Within r2SCAN meta-GGA, hexagonal La-Ga compound LaGa2 (P6/mmm, no. 191) is found to have a r2SCAN logarithmically averaged phonon energy ħω_log of 8.8 meV, a λL (clean limit, r2SCAN) of 67 nm, a r2SCAN superconducting coherence length in the clean limit of 169 nm, a Fermi-surface variation of the superconducting energy gap Δ calculated with r2SCAN of 45 % and an electron–phonon coupling constant times mean square phonon energy in r2SCAN of 87 meV².